Calculated properties

Q: What does ωB97X-D3(BJ) give for gaseous CHBrI⁺ (singlet, cation of: bromoiodomethyl radical)?
A: The distance between the carbon and hydrogen atoms is 1.088 Å, the distance between the carbon and bromine atoms is 1.777 Å, the distance between the carbon and iodine atoms is 1.966 Å, the Br–C–H valence angle is 117 °, the Br–C–I valence angle is 125 ° and the H–C–I valence angle is 118 °.

Task: estimate the r2SCAN+rVV10 on rescaled r2SCAN geometries result for Cl bound to a monovacancy in Ir (#225) (vacancies in thermal equilibrium, HCl and H2 partial pressures of 1 bar each, neglecting compound formation) (remark: not checked against measurements).
Answer: log10 of the chlorine solubility (atoms per host atom) at 100 °C -74.9, log10 of the chlorine solubility (atoms per host atom) at 400 °C -43.3 and log10 of the chlorine solubility (atoms per host atom) at 800 °C -28.5